Mo4MnB2Si (space group Fmmm), neutral interstitial B (B_i), 32-atom supercell
functional: r²SCAN
remark: not the ground state
density of states within about 0.4 eV of the Fermi level: 0.505 states/eV per atom
spin polarisation near the Fermi level: 13.07 %
net spin moment of the cell: 10.2 μB
largest spin moment on one atom: 2.635 μB

TaFe2Al (space group P4/mmm), Si on the Al site (Si_Al), 1/8 substitution
functional: r2SCAN+rVV10
remark: doubtful: the moment doesn't fit the electron count, so bands are partly filled on this k-mesh
net spin moment of the cell: 0.784 μB
largest spin moment on one atom: 0.107 μB

CoPd, (10-10) film, about 9 Å thick ({211} on the underlying cubic axes), with Cu for the outermost Pd
functional: PBEsol
mean distance to the nearest neighbour: 2.460 Å
height between the outermost atoms: 8.210 Å
distance from a replaced site to the nearest atom of the rest of the film: 2.511 Å

In2B2PAs3(010) surface (space group Cm), film 9.3 angstroms in thickness
functional: HSE06
calculated band gap: 0.86 eV

Al6P2As3Sb (space group Pmm2)
functional: CAM-B3LYP
calculated band gap: 3.99 eV

Y2Sc2Cu4O4Te3Se (space group I4mm)
functional: SCAN
remark: doubtful: it includes the strain energy of another functional's geometry
energy of mixing from YScCu2O2Se2 and YScCu2O2Te2 in the P4mm structure: 9.470 meV/atom

La3In2Ga(10-10) surface (space group P-3m1), film 4.7 angstroms in thickness
functional: TM
density of states within about 0.2 eV of the Fermi level: 1.104 states/eV per atom

fergusonite LuNbO4 (space group C2/c), P substituting for O (4-fold site), 3.12% P
functional: AM05
net spin moment of the cell: 1 μB
largest spin moment on one atom: 0.468 μB

MnRu5Ga4 (space group P4/mmm)
functional: r²SCAN
energy of formation: -0.31 eV per atom

Sc4AgZn2In (space group R-3m), Ga on the Zn site (Ga_Zn), 1/8 substitution
functional: HSE12s
density of states within about 0.4 eV of the Fermi level: 0.543 states/eV per atom

Mn2FePdNi2(110) surface (space group P4mm), film 7.7 angstroms in thickness
functional: BEEF-vdW
density of states within about 0.2 eV of the Fermi level: 0.743 states/eV per atom
spin polarisation near the Fermi level: -54.29 %
largest spin moment on one atom: 4.037 μB

TaIr3(0001) surface (space group R-3m), film 11.1 angstroms in thickness
functional: HSE06
calculated band gap: 0.00 eV